Task: estimate the r2SCAN meta-GGA result for tetragonal MnNb4C4 in I4/m.
Answer: shear modulus 138 GPa and Young's modulus 337 GPa

Task: estimate the r2SCAN+rVV10 result for trigonal TaGaCo2S6 in P-3m1.
Answer: volume 16.7 Å³ per atom

Task: estimate the r2SCAN meta-GGA result for triclinic NbTiMg2O5N in P1.
Answer: energy of formation -2.76 eV per atom

Q: What does r2SCAN meta-GGA give for tetragonal magnesium difluoride (MgF2) in I-42d?
A: The net moment is 0.00 μB per atom.

Q: What does r2SCAN meta-GGA give for monoclinic Ir6Ba7O19 in C2/m?
A: The gain of a spin spiral over the lowest collinear order is 0.0 meV per magnetic atom, the share of a twist's cost that competing couplings take away is 170 %, the angle from collinear of the spiral's nearest spins that turn is 0.00 ° and the twist of the spin spiral is 0 ° per nm.

Task: estimate the r2SCAN meta-GGA result for rhombohedral Y2Sr3Si3 in R-3m.
Answer: volume 36.4 Å³ per atom

Q: What does r2SCAN meta-GGA give for Hf2B in C2/m?
A: The volume is 16.1 Å³ per atom.

Q: What does HSE06 hybrid DFT give for triclinic Cu7O12As2 in P-1?
A: The calculated band gap is 2.13 eV.